Calculated properties

At the DFT-r2SCAN level, a Ga atom (bonded to 4 O; 3.25 Å from the defect) at an O vacancy holding two H (charge +2; as one H on metal and a hydroxyl; the missing O was bonded to 2 In and 2 Ga; nearest metals Ga at 1.8 Å, Ga at 1.9 Å, In at 2.7 Å, In at 3.2 Å and Ga at 3.5 Å) in amorphous In-Ga oxide (In:Ga = 2:1) (remark: not checked against measurements; a learned potential made the glass; includes a lasting rearrangement of the glass; without the cell's charged background, about 0.2 eV higher per unit of positive charge; with the core hole its sign may differ) shows a Ga 1s binding energy shift in the initial-state approximation, relative to the Ga mean in the pristine film of -0.08 eV and an initial-state ΔBE(Ga 1s) vs. the same atom without the defect of 0.01 eV. At the DFT-r2SCAN level, a Ga atom (bonded to 5 O; 3.37 Å from the defect) at interstitial H (charge -1; as a hydroxyl; nearest metals Ga at 2.5 Å, Ga at 2.6 Å, Ga at 3.1 Å, Ga at 3.1 Å and Ga at 3.2 Å) in Ga2O3 with an amorphous structure (remark: not checked against measurements; a learned potential made the glass; metals trap two of the electrons; includes a lasting rearrangement of the glass; without the cell's charged background, about 0.2 eV higher per unit of positive charge; with the core hole its sign may differ) shows a Ga 1s binding energy shift in the initial-state approximation, relative to the Ga mean in the pristine film of 0.01 eV and an initial-state ΔBE(Ga 1s) vs. the same atom without the defect of -0.03 eV. At the DFT-r2SCAN level, a Ga atom (bonded to 4 O; 3.41 Å from the defect) at an O vacancy holding two H (charge 0; as two H on metals; the missing O was bonded to 1 In, 1 Ga and 1 Zn; nearest metals Ga at 1.7 Å, Zn at 2.0 Å, In at 2.6 Å, Zn at 3.0 Å and In at 3.6 Å) in amorphous InGaZnO4 of low density (5.24 g/cm³) (remark: not checked against measurements; a learned potential made the glass; includes a lasting rearrangement of the glass; with the core hole its sign may differ) shows a Ga 1s binding energy shift in the initial-state approximation, relative to the Ga mean in the pristine film of -0.12 eV and an initial-state ΔBE(Ga 1s) vs. the same atom without the defect of 0.04 eV. At the DFT-r2SCAN level, a Ga atom (bonded to 4 O; 3.89 Å from the defect) at an O vacancy holding two H (charge 0; as two H on metals; the missing O was bonded to 2 Ga and 1 Zn; nearest metals Ga at 1.7 Å, Zn at 1.8 Å, Ga at 2.1 Å, Ga at 3.0 Å and Ga at 3.3 Å) in Ga-Zn-O in the amorphous phase (Ga:Zn at. ratio 2:1) (remark: not checked against measurements; a learned potential made the glass; with the core hole its sign may differ) shows a Ga 1s binding energy shift in the initial-state approximation, relative to the Ga mean in the pristine film of 0.14 eV and an initial-state ΔBE(Ga 1s) vs. the same atom without the defect of -0.25 eV. According to DFT-r2SCAN, a Ga atom (bonded to 5 O; 2.59 Å from the defect) at an O vacancy holding two H (charge +2; as one H on metal and a hydroxyl; the missing O was bonded to 3 Ga and 1 Zn; nearest metals Ga at 1.8 Å, Ga at 2.0 Å, Ga at 2.4 Å, Zn at 2.7 Å and Ga at 3.5 Å) in non-crystalline In–Ga–Zn oxide with [In]:[Ga]:[Zn] = 1:4:1 (remark: not checked against measurements; a learned potential made the glass; without the cell's charged background, about 0.2 eV higher per unit of positive charge; with the core hole its sign may differ) has a Ga 1s binding energy shift in the initial-state approximation, relative to the Ga mean in the pristine film of 0.23 eV and an initial-state ΔBE(Ga 1s) vs. the same atom without the defect of 0.40 eV. At the DFT-r2SCAN level, a Ga atom (bonded to 4 O; 3.29 Å from the defect) at interstitial H (charge +1; as a hydroxyl; nearest metals Zn at 2.5 Å, Ga at 2.5 Å, Zn at 2.6 Å, Zn at 2.9 Å and Zn at 3.1 Å) in Ga-Zn-O in the amorphous phase (Ga:Zn at. ratio 1:2) (remark: not checked against measurements; a learned potential made the glass; without the cell's charged background, about 0.2 eV higher per unit of positive charge; with the core hole its sign may differ) shows a Ga 1s binding energy shift in the initial-state approximation, relative to the Ga mean in the pristine film of -0.60 eV and an initial-state ΔBE(Ga 1s) vs. the same atom without the defect of 0.17 eV. According to DFT-r2SCAN, a Ga atom (bonded to 4 O; 2.52 Å from the defect) at an O vacancy holding two H (charge +2; as one H on metal and a hydroxyl; the missing O was bonded to 2 Ga and 1 Zn; nearest metals Ga at 1.9 Å, Ga at 1.9 Å, Ga at 3.5 Å, Zn at 3.8 Å and Ga at 3.8 Å) in Ga-Zn-O in the amorphous phase (Ga:Zn at. ratio 1:1) (remark: not checked against measurements; a learned potential made the glass; includes a lasting rearrangement of the glass; without the cell's charged background, about 0.2 eV higher per unit of positive charge; with the core hole its sign may differ) has a Ga 1s binding energy shift in the initial-state approximation, relative to the Ga mean in the pristine film of 0.75 eV and an initial-state ΔBE(Ga 1s) vs. the same atom without the defect of 0.23 eV. At the DFT-r2SCAN level, a Ga atom (bonded to 4 O; 3.90 Å from the defect) at interstitial H (charge -1; as a hydroxyl; nearest metals Zn at 2.3 Å, Ga at 2.5 Å, In at 2.7 Å, In at 3.0 Å and Ga at 3.1 Å) in non-crystalline In–Ga–Zn oxide with [In]:[Ga]:[Zn] = 2:3:1 (remark: not checked against measurements; a learned potential made the glass; it may ionize in a larger cell; metals trap two of the electrons, and in HSE06 such forms are almost never as stable as charge +1; includes a lasting rearrangement of the glass; without the cell's charged background, about 0.2 eV higher per unit of positive charge; with the core hole its sign may differ) shows a Ga 1s binding energy shift in the initial-state approximation, relative to the Ga mean in the pristine film of -0.11 eV and an initial-state ΔBE(Ga 1s) vs. the same atom without the defect of -0.07 eV. According to DFT-r2SCAN, a Ga atom (bonded to 5 O; to 6 O without the defect; 3.85 Å from the defect) at interstitial H (charge -1; as a hydroxyl; nearest metals Zn at 2.2 Å, Ga at 2.6 Å, Ga at 2.7 Å, Ga at 2.8 Å and Ga at 2.9 Å) in amorphous Ga-Zn oxide (Ga:Zn = 5:1) (remark: not checked against measurements; a learned potential made the glass; metals trap two of the electrons; includes a lasting rearrangement of the glass; without the cell's charged background, about 0.2 eV higher per unit of positive charge; with the core hole its sign may differ) has a Ga 1s binding energy shift in the initial-state approximation, relative to the Ga mean in the pristine film of -0.02 eV and an initial-state ΔBE(Ga 1s) vs. the same atom without the defect of 0.32 eV. According to DFT-r2SCAN, a Ga atom (bonded to 5 O; 2.99 Å from the defect) at interstitial H (charge -1; as H on metal; nearest metals In at 1.8 Å, In at 1.9 Å, Ga at 2.9 Å, Ga at 3.0 Å and Ga at 3.1 Å) in non-crystalline In–Ga–Zn oxide with [In]:[Ga]:[Zn] = 3:2:1 (remark: not checked against measurements; a learned potential made the glass; usually not the lowest form at this charge; includes a lasting rearrangement of the glass; without the cell's charged background, about 0.2 eV higher per unit of positive charge; with the core hole its sign may differ) has a Ga 1s binding energy shift in the initial-state approximation, relative to the Ga mean in the pristine film of 0.30 eV and an initial-state ΔBE(Ga 1s) vs. the same atom without the defect of 0.25 eV. At the DFT-r2SCAN level, a Ga atom (bonded to 4 O; 2.72 Å from the defect) at an O vacancy (charge +2; the missing O was bonded to 2 Ga and 1 Zn; nearest metals Ga at 1.8 Å, Zn at 1.9 Å, Ga at 2.7 Å, Ga at 2.7 Å and Ga at 3.4 Å) in non-crystalline In–Ga–Zn oxide with [In]:[Ga]:[Zn] = 2:1:1 (remark: not checked against measurements; a learned potential made the glass; without the cell's charged background, about 0.2 eV higher per unit of positive charge; with the core hole its sign may differ) shows a Ga 1s binding energy shift in the initial-state approximation, relative to the Ga mean in the pristine film of 0.63 eV and an initial-state ΔBE(Ga 1s) vs. the same atom without the defect of 0.34 eV. At the DFT-r2SCAN level, a Ga atom (bonded to 4 O; 3.45 Å from the defect) at interstitial H (charge -1; as H on metal; nearest metals Ga at 1.5 Å, In at 2.3 Å, Ga at 2.3 Å, Ga at 3.5 Å and Ga at 3.5 Å) in amorphous In-Ga oxide (In:Ga = 1:5) (remark: not checked against measurements; a learned potential made the glass; usually not the lowest form at this charge; includes a lasting rearrangement of the glass; without the cell's charged background, about 0.2 eV higher per unit of positive charge; with the core hole its sign may differ) shows a Ga 1s binding energy shift in the initial-state approximation, relative to the Ga mean in the pristine film of 0.10 eV and an initial-state ΔBE(Ga 1s) vs. the same atom without the defect of -0.15 eV.